DFT results

| Compound | Space group | Case | Theory | Remark | Result |
|---|---|---|---|---|---|
| yttrium scandium titanium oxide (YScTi2O7) | C2 | under uniaxial strain of -2% in the [100] direction | SevenNet-l3i5 (machine-learned potential) | - | strain energy 2.219 meV atom⁻¹; uniaxial normal stress (compression negative) -2.529 GPa |
| calcium zinc oxide (CaZnO2) | P-4m2 | - | SevenNet-l3i5 (machine-learned potential) | - | cell volume per atom 15 Å³/atom |
| SnSi3 | R3m | on the lattice of GeSi3 | PET-OMAD-S (machine-learned potential) | - | minimum optical phonon frequency ω_min at the Γ point (imaginary modes negative) 21.82 cm⁻¹ |
| calcium tungsten oxide (CaWO3) | Pm-3m | - | DFT (r2SCAN) | - | cell volume per atom 12 Å³/atom |
| Pb2SnI6 | P-3m1 | +1.5% biaxial strain in the (0001) plane | rVV10 | - | strain energy 1.533 meV atom⁻¹; mean in-plane stress σ∥ (positive = tensile) 0.390 GPa |
| KNaGeAs2 | Ima2 | - | WC | - | calculated smallest direct gap 0.647 eV |
| Zr2CS2 | I4/mmm | - | DFT-LDA | doubtful: it includes the strain energy of another functional's geometry | heat of formation -0.9 eV per atom |
| GeSiCSn | Pmm2 | external pressure of 8 GPa | DFT (PBEsol) | - | cell volume per atom 17 Å³/atom |
| Sr2VTaO6 | P4/mmm | - | PET-OMat-S (machine-learned potential) | - | bulk modulus B 153 GPa |
| lutetium aluminum oxide (LuAl3O6) | R-3 | - | SevenNet-l3i5+D3(BJ) (machine-learned potential) | - | bulk modulus B 200 GPa |
| wurtzite GaP | P63mc | +3.6% shear strain between [0001] and [11-20] | SevenNet-l3i5 (machine-learned potential) | - | strain energy 2.769 meV atom⁻¹; shear stress component 1.178 GPa |
| YTiAl2O6 | I-42m | on the lattice of YLuAl2O6 | DFT (PBE) | - | average nearest-neighbor distance 1.974 Å; average Ti-site bond length (4 nearest neighbors) 2.154 Å |